Computed values

r²SCAN gives an O atom (bonded to 1 Ga and 3 Zn at 1.89 to 2.20 Å) in a-InGaZnO₄ at a low density of 5.53 g/cm³ (defect-free, melt-quenched sample 3) (remark: such values missed their lab check; a learned potential made the glass) a ¹⁷O quadrupole coupling constant (C_Q) of -1.75 MHz and a η_Q of 0.53.